Calculations on an isolated slab with 8 metal-atom layers built from bulk P21/c HfO2 in the (110) orientation (HCl coverage of 1 per 38 Å² on each side) with LDA on r²SCAN+rVV10 geometries (remark: not checked against measurements; sensitive to the arrangement of H) yield an abs(E_vac(top face) − E_vac(bottom face)) of 0.00 eV.

With PBEsol on r²SCAN+rVV10 geometries, we obtain for a slab model of the orthorhombic Pca21 ZrO2 (100) surface (free-standing, 6 cation layers) (polar axis ∥ c, double-sided H2O adsorption at 4 per 26 Å² per face) (remark: not checked against measurements; some molecules are loosely bound and turn easily; sensitive to the arrangement of H) an abs(E_vac(top face) − E_vac(bottom face)) of 1.60 eV.